Al<sub>11</sub>Nb<sub>4</sub>Ti<sub>9</sub> (Cmmm, orthorhombic); r²SCAN; Ti 3d orbital occupancy per atom: 3.0; occupied Ti 3d band center relative to the Fermi level: -1.49 eV; Nb 4d orbital occupancy per atom: 4.4; occupied Nb 4d band center relative to the Fermi level: -2.07 eV; Al 3p orbital occupancy per atom: 2.4; occupied Al 3p band center relative to the Fermi level: -3.10 eV
Sr2CdAsP (Cmc21); r2SCAN+rVV10; P 3p orbital occupancy per atom: 4.8; occupied P 3p band center relative to the valence band maximum: -1.74 eV
Co3GaN (Pm-3m); r²SCAN; N 2p orbital occupancy per atom: 4.3; occupied N 2p band center relative to the Fermi level: -7.46 eV
C<sub>24</sub>H<sub>30</sub>Dy<sub>2</sub>O<sub>18</sub>P<sub>6</sub> (P-1, triclinic); r2SCAN+rVV10; Dy 5d orbital occupancy per atom: 1.1; occupied Dy 5d band center relative to the valence band maximum: -4.36 eV; H 1s orbital occupancy per atom: 0.6; occupied H 1s band center relative to the valence band maximum: -5.74 eV; C 2p orbital occupancy per atom: 3.0; occupied C 2p band center relative to the valence band maximum: -4.47 eV
Sn<sub>3</sub>AgLa<sub>2</sub> (Fmmm, orthorhombic); r²SCAN; La 5d orbital occupancy per atom: 2.2; occupied La 5d band center relative to the Fermi level: -1.98 eV; La 4f orbital occupancy per atom: 0.1; occupied La 4f band center relative to the Fermi level: -1.61 eV; Ag 4d orbital occupancy per atom: 9.8; occupied Ag 4d band center relative to the Fermi level: -5.48 eV
AuScGeS3 (Cmcm); r²SCAN; S 3p orbital occupancy per atom: 4.7; occupied S 3p band center relative to the valence band maximum: -3.23 eV
Al(OH)<sub>2</sub>I·2H<sub>2</sub>O (C2/c, monoclinic); r2SCAN+rVV10; I 5p orbital occupancy per atom: 5.6; occupied I 5p band center relative to the valence band maximum: -0.39 eV
Bi<sub>2</sub>Ti<sub>5</sub>As<sub>2</sub> (Cmce, orthorhombic); r²SCAN; As 4s orbital occupancy per atom: 1.5; occupied As 4s band center relative to the Fermi level: -12.21 eV; As 4p orbital occupancy per atom: 3.8; occupied As 4p band center relative to the Fermi level: -4.43 eV
AlRh<sub>4</sub>Fe<sub>3</sub> (Pmmm, orthorhombic); r²SCAN; Fe 3d orbital occupancy per atom: 6.4; occupied Fe 3d band center relative to the Fermi level: -4.07 eV; Rh 4d orbital occupancy per atom: 8.4; occupied Rh 4d band center relative to the Fermi level: -3.38 eV; Al 3p orbital occupancy per atom: 2.3; occupied Al 3p band center relative to the Fermi level: -4.40 eV
CaGa2(SeO3)4 (P-1); r²SCAN; Ga 4s orbital occupancy per atom: 0.5; occupied Ga 4s band center relative to the valence band maximum: -6.70 eV; Ga 4p orbital occupancy per atom: 0.8; occupied Ga 4p band center relative to the valence band maximum: -4.71 eV; Se 4p orbital occupancy per atom: 2.1; occupied Se 4p band center relative to the valence band maximum: -4.78 eV
Ga<sub>4</sub>Ir<sub>2</sub>RhLa (R-3m, rhombohedral); r²SCAN; Ir 5d orbital occupancy per atom: 8.1; occupied Ir 5d band center relative to the Fermi level: -2.80 eV; Ga 4s orbital occupancy per atom: 1.0; occupied Ga 4s band center relative to the Fermi level: -7.17 eV; Ga 4p orbital occupancy per atom: 2.1; occupied Ga 4p band center relative to the Fermi level: -3.84 eV
In<sub>2</sub>FeLa<sub>8</sub> (C2/m, monoclinic); r²SCAN; In 5s orbital occupancy per atom: 1.2; occupied In 5s band center relative to the Fermi level: -5.32 eV; In 5p orbital occupancy per atom: 2.2; occupied In 5p band center relative to the Fermi level: -1.32 eV
Sc2RuGe2 (P4/mbm); r²SCAN; Sc 3d orbital occupancy per atom: 1.9; occupied Sc 3d band center relative to the Fermi level: -2.13 eV; Ru 4d orbital occupancy per atom: 7.5; occupied Ru 4d band center relative to the Fermi level: -2.07 eV; Ge 4s orbital occupancy per atom: 1.3; occupied Ge 4s band center relative to the Fermi level: -9.25 eV
C22H12S2 (P21); r2SCAN+rVV10; C 2p orbital occupancy per atom: 3.1; H 1s orbital occupancy per atom: 0.7; occupied H 1s band center relative to the valence band maximum: -6.71 eV; S 3p orbital occupancy per atom: 3.9; occupied S 3p band center relative to the valence band maximum: -4.41 eV
Al<sub>4</sub>CuLa (Cmcm, orthorhombic); r²SCAN; La 5d orbital occupancy per atom: 2.7; occupied La 5d band center relative to the Fermi level: -2.57 eV; La 4f orbital occupancy per atom: 0.2; occupied La 4f band center relative to the Fermi level: -1.59 eV; Cu 3d orbital occupancy per atom: 9.7; occupied Cu 3d band center relative to the Fermi level: -4.38 eV
Pb<sub>2</sub>TeO<sub>5</sub> (C2/c, monoclinic); r²SCAN; Te 5p orbital occupancy per atom: 1.3; occupied Te 5p band center relative to the valence band maximum: -5.58 eV; O 2p orbital occupancy per atom: 5.0; occupied O 2p band center relative to the valence band maximum: -2.68 eV